DFT results

Si substituting for Ni at the Σ9 (221)[1-10] symmetric tilt grain boundary in CsCl-type NiAl, substituting for Ni 2.7 Å from the boundary plane, one solute atom per 0.74 nm² | r²SCAN (remark: not checked against measurements) | energy change on moving the solute from a substitutional site in bulk NiAl to the segregation site -0.94 eV